Compound, Symmetry, Case, Method, Remark, Result
(001)-oriented Tl4CsI5 surface, Immm, 12.5 Å film, LDA, -, electron affinity χ 2.8 eV
L12 Ni3Pt, Pm-3m, "Na substitutional on Ni (NaNi), 1 in 24", r2SCAN+rVV10, -, mean density of states in a window of roughly ±0.4 eV centred on EF 1.080 states/eV per atom; spin polarisation near the Fermi level -70.99 %; cell spin magnetic moment 21.97 μ_B; maximum spin magnetic moment on a single atom 0.996 μ_B
iridium trioxide (IrO3), R-3c, -, HSE06, -, mean density of states in a window of roughly ±0.4 eV centred on EF 0.318 states/eV per atom
Cu13Au2, P-1, "Cd substitutional on Au (CdAu), 1 in 4", HSE12, -, mean density of states in a window of roughly ±0.4 eV centred on EF 0.221 states/eV per atom
TaCo2Ni, -, "(0001) film, about 12 Å thick (on the ordered crystal's own axes)", PBEsol, -, unit-cell parameter a 5.112 angstrom; nearest-neighbor distance averaged over all atoms 2.483 angstrom; thickness t measured between outermost atomic centres 10.28 angstrom
(010)-oriented AgPtO2 surface, C2/m, 7.7 Å film, mBEEF, doubtful: it includes the strain energy of another functional's geometry, γ_surf 1.7 J m⁻²
Ni9Zr2Y, R-3m, -, SevenNet-l3i5 (machine-learned potential), -, bulk modulus K 170 GPa
CuCa3N2S, P4/mmm, -, r²SCAN, -, net magnetization 0.1 Bohr magnetons per atom